First-principles data

Task: estimate the transition-state theory on r²SCAN+rVV10 result for the reaction MoF6 → MoF5* + F* on clean (111) surface of iridium (at a gas pressure of 10 Pa, in a 1.02 nm² simulation cell) (remark: this method missed its lab check on sticking probabilities; a higher saddle may lie on the way; the adsorbed molecule has a nearly broken bond; the product can fall back, so it assumes a further step that takes 1 s; the product is barely a minimum; the saddle may be that of another motion).
Answer: log10 of the net rate per site in s⁻¹, ignoring competing reactions (150 °C) -3.7, log10 of the net rate per site in s⁻¹, ignoring competing reactions (250 °C) -5.4, log10 of the net rate per site in s⁻¹, ignoring competing reactions (350 °C) -6.5 and log10 of the net rate per site in s⁻¹, ignoring competing reactions (450 °C) -7.3

Q: What does transition-state theory on rev-vdW-DF2//r²SCAN+rVV10 give for the reaction HfCp2Cl2 → C10H9Cl2Hf* + H* (by C-H scission; HfCp2Cl2 = dichlorobis(cyclopentadienyl)hafnium) at a full inhibitor layer of aniline (bound by aniline → C6H6N* + ½ H2; 2.7 per nm²) on bare W(110) (1.48 nm² cell, gas at 10 Pa) (remark: not checked against measurements; assumes that the H is carried off; with estimated vibrations)?
A: The log10 of the net rate per site in s⁻¹, ignoring competing reactions (150 °C) is -12.0, the log10 of the net rate per site in s⁻¹, ignoring competing reactions (250 °C) is -10.1 and the log10 of the net rate per site in s⁻¹, ignoring competing reactions (350 °C) is -8.7.

Task: estimate the transition-state theory on rev-vdW-DF2//r²SCAN+rVV10 result for WCl5 adsorbed on clean (110) surface of molybdenum (at a gas pressure of 10 Pa, in a 1.12 nm² simulation cell) (remark: this method missed its lab check on desorption).
Answer: log10 of the equilibrium fractional coverage by the intact molecule, ignoring reactions (250 °C) 0.0

Q: What does transition-state theory on optB88-vdW//r²SCAN+rVV10 give for the reaction O-H* + Ru(tmm)(CO)3 → O-Ru(CO)3(tmm·H)* (Ru(tmm)(CO)3 = tricarbonyl(trimethylenemethane)ruthenium) on GaN(0001) with θ(OH) = 0.75 and θ(H2O) = 0.25 per top-layer Ga atom (at a gas pressure of 10 Pa, in a 1.05 nm² simulation cell) (remark: r2SCAN+rVV10 missed its lab check on sticking probabilities; includes a surface proton's move; other bonds change too; the polar slab has an unscreened field; the slab has a lower form; with estimated vibrations)?
A: The log10 of the reverse rate constant in s⁻¹ (250 °C) is 5.8.

Q: What does transition-state theory on optB88-vdW//r²SCAN+rVV10 give for H2 adsorbed on disordered RuO2 layer on Ru(0001), with 3.8 OH per nm² (a model of ruthenium's native oxide), carrying the product of O-H* + MoF6 → O-MoF5* + HF (1.57 nm² cell, gas at 10 Pa) (remark: not checked against measurements; its electronic state is in doubt; one patch of a glass that a learned potential made; the precursor's own reaction is doubtful)?
A: The log10 of the equilibrium fractional coverage by the intact molecule, ignoring reactions (250 °C) is -8.0.

Q: What does transition-state theory on optB88-vdW//r²SCAN+rVV10 give for the reaction O-[C3H9Si]* + CoCp(CO)2 → O-Co(CO)2* + [C3H9Si]C5H5 (CoCp(CO)2 = dicarbonyl(cyclopentadienyl)cobalt) at a full inhibitor layer of (dimethylamino)trimethylsilane (bound by SiMe3(NMe2) + H* → SiC3H9* + C2H7N; 2.8 per nm²), less one molecule per cell, on amorphous SiO2 with 4.1 OH per nm² (1.45 nm² cell, gas at 10 Pa) (remark: not checked against measurements; from a constrained structure, not a true saddle; one patch of a glass that a learned potential made; the slab has a lower form; with estimated vibrations)?
A: The log10 of the rate constant of the reaction from the adsorbed state in s⁻¹ (250 °C) is -26.8.

Q: What does HSE06-D3(BJ)//r²SCAN+rVV10 give for (1-ethyl-1,4-cyclohexadiene)(ethylbenzene)ruthenium adsorbed on amorphous MoO3 with an OH density of 4.1 nm⁻², as a model of native Mo oxide (1.46 nm² periodic slab model) (remark: not checked against measurements; one patch of a glass that a learned potential made)?
A: The molecular adsorption energy (negative if bound) is -2.19 eV.

Q: What does transition-state theory on optB88-vdW//r²SCAN+rVV10 give for tricarbonyl(1,3-cyclohexadiene)ruthenium adsorbed on a full inhibitor layer of aniline (bound by aniline → C6H6N* + ½ H2; 4.5 per nm²) on clean TiN(100) (at a gas pressure of 10 Pa, in a 1.78 nm² simulation cell) (remark: not checked against measurements; with estimated vibrations)?
A: The log10 of the equilibrium fractional coverage by the intact molecule, ignoring reactions (250 °C) is -9.0.